First-principles data

crystal & symmetry & system & method & substitution energy [eV] \\
\hline
tetragonal Ga2S2Te & I41md & arsenic incorporated on the tellurium sublattice, 1/6 substitution & GGA-PBEsol & 1.3 \\
monoclinic Si11C3 & Cm & tin incorporated on the silicon sublattice (site 7 of 11), 1/33 substitution & GGA-PBEsol & 1.3 \\